DFT results

Calculations on MgZn$_4$O$_5$ (#82) with the study of doping limits (r2SCAN, against HSE06's band edges) yield a p-type pinning energy relative to the VBM of 0.20 eV and an n-type doping limit below the CBM of -1.71 eV.
With the study of doping limits (r2SCAN+rVV10, against HSE06's band edges), we obtain for Th$_3$ON$_2$Te$_2$ (#115) a p-type pinning energy relative to the VBM of 0.25 eV and an n-type doping limit below the CBM of -0.37 eV.
With the study of doping limits (r2SCAN+rVV10, against HSE06's band edges), we obtain for AgScSCl$_2$ (#11) a p-type pinning energy relative to the VBM of 0.71 eV, an n-type doping limit below the CBM of 1.51 eV and a lesser of the p-type doping limit above E$_V$ and the n-type doping limit below E$_C$ of 0.71 eV.
Calculations on Rb$_2$BeZnP$_2$ (#51) with the study of doping limits (r2SCAN, against HSE06's band edges) yield a p-type pinning energy relative to the VBM of -0.55 eV and an n-type doping limit below the CBM of -0.30 eV.
With the study of doping limits (r2SCAN, against HSE06's band edges), we obtain for In$_3$BO$_6$ (#62) a p-type pinning energy relative to the VBM of 1.00 eV and an n-type doping limit below the CBM of -0.95 eV.
Calculations on sulvanite-type copper tantalum telluride with the study of doping limits (r2SCAN+rVV10, against HSE06's band edges) yield a p-type pinning energy relative to the VBM of -0.29 eV and an n-type doping limit below the CBM of 0.25 eV.
With the study of doping limits (r2SCAN+rVV10, against HSE06's band edges), we obtain for LiMg$_2$Al$_5$Te$_{10}$ (#82) a p-type pinning energy relative to the VBM of 0.87 eV, an n-type doping limit below the CBM of 1.30 eV and a lesser of the p-type doping limit above E$_V$ and the n-type doping limit below E$_C$ of 0.87 eV.
With the study of doping limits (r2SCAN, against HSE06's band edges), we obtain for TiSi$_{17}$N$_{24}$ (#6) a p-type pinning energy relative to the VBM of -0.10 eV and an n-type doping limit below the CBM of -0.44 eV.
Calculations on HfSe$_2$I$_2$ (#12) with the study of doping limits (r2SCAN+rVV10, against HSE06's band edges) yield a p-type pinning energy relative to the VBM of -0.08 eV and an n-type doping limit below the CBM of 0.30 eV.
With the study of doping limits (r2SCAN, against HSE06's band edges), we obtain for titanium oxysulfate (#62) a p-type pinning energy relative to the VBM of 2.17 eV and an n-type doping limit below the CBM of 0.31 eV.
Calculations on Ga$_8$SbAs$_7$ (#31) with the study of doping limits (r2SCAN, against HSE06's band edges) yield a p-type pinning energy relative to the VBM of -1.39 eV and an n-type doping limit below the CBM of -0.20 eV.
Calculations on KSr$_2$NClF (#156) with the study of doping limits (r2SCAN, against HSE06's band edges) yield a p-type pinning energy relative to the VBM of 1.01 eV, an n-type doping limit below the CBM of 0.64 eV and a lesser of the p-type doping limit above E$_V$ and the n-type doping limit below E$_C$ of 0.64 eV.
Calculations on Ag$_3$Ga$_2$(AsO$_4$)$_3$ (#230) with the study of doping limits (r2SCAN, against HSE06's band edges) yield a p-type pinning energy relative to the VBM of 0.38 eV and an n-type doping limit below the CBM of 0.61 eV.
With the study of doping limits (r2SCAN+rVV10, against HSE06's band edges), we obtain for SiSe2 (P42/nmc) a p-type pinning energy relative to the VBM of -1.50 eV and an n-type doping limit below the CBM of -0.40 eV.
Calculations on MgSiSe3 (Cmc21) with the study of doping limits (r2SCAN+rVV10, against HSE06's band edges) yield a p-type pinning energy relative to the VBM of -0.01 eV, an n-type doping limit below the CBM of 0.10 eV and a lesser of the p-type doping limit above E$_V$ and the n-type doping limit below E$_C$ of -0.01 eV.
With the study of doping limits (r2SCAN, against HSE06's band edges), we obtain for CdZnSeS (#29) a p-type pinning energy relative to the VBM of -0.35 eV, an n-type doping limit below the CBM of -0.50 eV and a larger of the n-type and p-type doping limits of -0.35 eV.
With the study of doping limits (r2SCAN, against HSE06's band edges), we obtain for tetragonal STO (#140) a p-type pinning energy relative to the VBM of 1.07 eV and an n-type doping limit below the CBM of -1.17 eV.
With the study of doping limits (r2SCAN, against HSE06's band edges), we obtain for CsCuThTe$_3$ (#63) a p-type pinning energy relative to the VBM of -0.15 eV and an n-type doping limit below the CBM of 0.29 eV.
With the study of doping limits (r2SCAN, against HSE06's band edges), we obtain for Au$_2$In$_2$SeF$_6$ (#227) a p-type pinning energy relative to the VBM of -0.04 eV and an n-type doping limit below the CBM of 0.25 eV.
Calculations on Zn3W3O8 (R-3m) with the study of doping limits (r2SCAN, against HSE06's band edges) yield a p-type pinning energy relative to the VBM of 0.59 eV and an n-type doping limit below the CBM of 0.97 eV.
With the study of doping limits (r2SCAN, against HSE06's band edges), we obtain for Na$_2$MgNb$_4$O$_8$ (#10) a p-type pinning energy relative to the VBM of -0.01 eV and an n-type doping limit below the CBM of 1.98 eV.
With the study of doping limits (r2SCAN+rVV10, against HSE06's band edges), we obtain for rock-salt MgS (Fm-3m) a p-type pinning energy relative to the VBM of -0.08 eV and an n-type doping limit below the CBM of 0.07 eV.
With the study of doping limits (r2SCAN+rVV10, against HSE06's band edges), we obtain for trigonal Cd₃TeSeS (P3m1) a p-type pinning energy relative to the VBM of -0.48 eV and an n-type doping limit below the CBM of -0.73 eV.
Calculations on WBSe3 (P-3m1) with the study of doping limits (r2SCAN+rVV10, against HSE06's band edges) yield a p-type pinning energy relative to the VBM of -1.87 eV.